Calculations on Na₇Pd₄As [P4/mmm, no. 123] with DFT-r2SCAN yield a mean ε2 of the transitions between bands from 800 to 2500 nm of 15.1, a mean absorption of a small sphere in water from 700 to 1350 nm of 8.1 μm² per μm³ and a mean absorption of a small sphere in water from 400 to 700 nm of 55.3 μm² per μm³.
Calculations on BaAu₂Sb₂ [I4/mmm, no. 139] with DFT-r2SCAN yield a mean ε2 of the transitions between bands from 800 to 2500 nm of 16.5, a mean absorption of a small sphere in water from 700 to 1350 nm of 5.6 μm² per μm³ and a mean absorption of a small sphere in water from 400 to 700 nm of 22.2 μm² per μm³.